HSE06 gives a Ge dangling bond (backed by three Ge) near the interface of GeO2 on Ge(110) (0.9 Å into the Ge from interface 1, total charge 0, reaction: Ge• + H2 → Ge-H + H) (remark: one path at one site in one model; the released atom ends up bonded, not free; may include a change elsewhere in the stack; not checked against measurements) a forward barrier of 0.93 eV, a reverse barrier of 0.79 eV and a reaction energy (final less initial state) of 0.14 eV. r2SCAN+rVV10 gives a threefold-coordinated Ge with two Si and one Ge neighbours and an unpaired dangling bond, near SiO2 on relaxed Si0.75Ge0.25(001) (0.9 Å into the Si0.75Ge0.25 from interface 1, total charge 0, reaction: Ge• + HCl → Ge-Cl + H) (remark: one path at one site in one model; the released atom ends up bonded, not free; an end point may not be fully relaxed; the climb out of an intermediate well exceeds this barrier; more than one step, with one saddle converged; the path dips below its start; not checked against measurements) a forward barrier of 0.22 eV. LC-ωPBE predicts that the near-interface arsenic dangling bond (backed by two gallium atoms and one aluminum atom) in a stack of Al2O3 on arsenic-terminated GaAs(001) (1.0 Å into the GaAs from interface 2, the lower As-terminated (001) face of GaAs against Al2O3, total charge 0, reaction: As• + NH3 → As-NH2 + H) (remark: one path at one site in one model; the released atom ends up bonded, not free; not checked against measurements) has a forward barrier of 1.29 eV, a reverse barrier of 1.61 eV and a reaction energy (final less initial state) of -0.32 eV. HISS gives an O vacancy near the interface of amorphous SiO2 on monolayer MoS2 (8.0 Å into the amorphous SiO2 from interface 1, total charge 0, reaction: Si-Si + H2 → Si-H + H-Si) (remark: one path at one site in one model; may include a change elsewhere in the stack; not checked against measurements) a forward barrier of 2.24 eV, a reverse barrier of 3.46 eV and a reaction energy (final less initial state) of -1.22 eV. HISS predicts that near-interfacial V_O in an amorphous Al2O3/SiO2 bilayer, both layers amorphous (6.1 Å into the amorphous SiO2 from interface 1, total charge 0, reaction: among the atoms of Si-Si + H2O, a step that breaks O-H and forms Si-H) (remark: one path at one site in one model; a more direct path may be much lower; may include a change elsewhere in the stack; the start is hardly a minimum; the top is that of the reactants' approach, before the bond breaks; the bond breaks after this top; not checked against measurements) has a forward barrier of 0.01 eV. HSE06 predicts that a vacant oxygen site near the boundary between amorphous SiO2 and the (-201) face of β-phase Ga2O3 (2.9 Å into the β-Ga2O3 from interface 1, total charge 0, reaction: the O vacancy + H2 → 2 H on its cations) (remark: one path at one site in one model; not checked against measurements) has a forward barrier of 0.46 eV, a reverse barrier of 1.49 eV and a reaction energy (final less initial state) of -1.03 eV. r2SCAN predicts that an O vacancy near the SiO2/Si0.5Ge0.5(001) interface, with Si0.5Ge0.5 strained to Si (0.9 Å into the Si0.5Ge0.5 from interface 1, total charge 0, reaction: among the atoms of Si-Si + NH3, a step that breaks N-H and forms Si-H) (remark: one path at one site in one model; a more direct path may be much lower; not checked against measurements) has a forward barrier of 0.42 eV and a reverse barrier of 0.86 eV. HISS gives an O dangling bond with one Si back-bond near the SiO2/Si(001) interface (model 3) (5.3 Å into the amorphous SiO2 from interface 1, total charge 0, reaction: O-H + H′2 → O-H′ + HH′) (remark: one path at one site in one model; the same calculation in HSE06 missed its lab check) a forward barrier of 3.03 eV. RPBE predicts that an O vacancy near the interface of SiO2 on the polar faces of GaN (1.1 Å into the amorphous SiO2 from interface 2, the N face, (000-1), of GaN against SiO2, total charge 0, reaction: Si-Si + HF → Si-F + H-Si) (remark: one path at one site in one model; more than one step, with one saddle converged; not checked against measurements) has a forward barrier of 2.06 eV and a reverse barrier of 1.56 eV. HSE06 predicts that an O vacancy near the interface of Al2SiO5 on GaN(0001) (1.1 Å into the amorphous Al2SiO5 from interface 2, the N face, (000-1), of GaN against Al2SiO5, total charge +1, reaction: H in the O vacancy → the vacancy + H on a nearby anion) (remark: one path at one site in one model; may include a change elsewhere in the stack; not checked against measurements) has a forward barrier of 2.31 eV, a reverse barrier of 1.86 eV and a reaction energy (final less initial state) of 0.45 eV. RPBE predicts that an O vacancy near the interface of HfO2/SiO2 on Si(110) (0.4 Å into the amorphous SiO2 from interface 3, the second interface of SiO2 with HfO2, total charge 0, reaction: Si-Si + H2 → Si-H + H-Si) (remark: one path at one site in one model; the reactants have a lower arrangement; not checked against measurements) has a forward barrier of 2.05 eV and a reaction energy (final less initial state) of -0.25 eV. r2SCAN predicts that a Si dangling bond back-bonded to three Si atoms near the HfO2/Si(001) interface (0.7 Å into the Si from interface 2, the lower (001) face of Si against HfO2, total charge 0, reaction: Si-Cl + H2O → Si-OH + HCl) (remark: one path at one site in one model; an end point may not be fully relaxed; the climb out of an intermediate well exceeds this barrier; more than one step, with one saddle converged; not checked against measurements) has a forward barrier of 0.90 eV. RPBE gives an O vacancy near the interface of SiO2 on the polar faces of 4H-SiC (3.5 Å into the amorphous SiO2 from interface 1, the Si face, (0001), of 4H-SiC against SiO2, total charge 0, reaction: Si-Si + NH3 → Si-NH2 + H-Si) (remark: one path at one site in one model; the bonds that change differ from those named; more than one step, with one saddle converged; not checked against measurements) a forward barrier of 3.81 eV and a reverse barrier of 3.72 eV. HISS predicts that near-interface trivalent germanium (two Ge back bonds, one O back bond), HfO2 on Ge(001) (0.4 Å into the Ge from interface 2, the lower (001) face of Ge against HfO2, total charge 0, reaction: Ge• + H2O → Ge-OH + H) (remark: one path at one site in one model; the start was held apart, and is no minimum; the released atom ends up bonded, not free; may include a change elsewhere in the stack; more than one step, with one saddle converged; the path dips below its start; not checked against measurements) has a forward barrier of 0.83 eV. RPBE predicts that a three-Ga-backed As dangling-bond trap near the HfO2-on-GaAs(110) interface (1.2 Å into the GaAs from interface 2, the lower (110) face of GaAs against HfO2, total charge 0, reaction: As-H → bare As + H in a nearby bond) (remark: one path at one site in one model; the bonds that change differ from those named; not checked against measurements) has a forward barrier of 1.21 eV, a reverse barrier of 1.21 eV and a reaction energy (final less initial state) of 0.00 eV.